Computed values

Task: estimate the DFT-PBEsol result for fluorite CeO2 (remark: doubtful).
Answer: mean electron mass 3.15 electron masses

Q: What does TASK give for rock-salt CaSe (Fm-3m) (-1% biaxial strain in the (001) plane) (remark: doubtful)?
A: The mean electron mass is 0.39 electron masses.

Task: estimate the DFT-PBEsol result for rock-salt BaS (#225) (under biaxial strain of -0.5% in the (001) plane) (remark: doubtful).
Answer: mean electron mass 0.42 electron masses

Q: What does WC give for rock-salt LiF (+1.5% strain along the [001] axis, no transverse cell relaxation)?
A: The mean electron mass is 0.88 electron masses.

Task: estimate the revPBE result for CsSbF6 (#148) (at the lattice parameters of CsBrF6).
Answer: mean electron mass 0.94 electron masses

Q: What does DFT-PBEsol give for HgAl2Te4 (I-4) (remark: doubtful)?
A: The mean electron mass is 0.27 electron masses.

Task: estimate the DFT-PBEsol result for zinc-blende CdTe (F-43m) (+1.2% biaxial strain in the (001) plane).
Answer: mean electron mass 0.05 electron masses
As measured, unstrained CdTe (zincblende, F-43m) has an electron mass of 0.1 m_e (300 K).

Task: estimate the DFT-PBE result for Cu3VSe4 (P-43m).
Answer: mean electron mass 1.59 electron masses

Task: estimate the LDA (VWN) result for cubic BaF2 (#225) (external pressure of 5 GPa).
Answer: mean electron mass 0.47 electron masses

Task: estimate the DFT-r2SCAN result for BeZnSeTe (#156).
Answer: mean electron mass 0.18 electron masses

Q: What does DFT-PBEsol give for 3C-SiC (#216) (+2% uniaxial deformation along [001])?
A: The mean electron mass is 0.29 electron masses.
Measurements on unstrained SiC (zincblende, F-43m) find an electron mass of 0.31 m_e.

Q: What does DFT-PBEsol give for HfSnS4 (#82)?
A: The mean electron mass is 0.61 electron masses.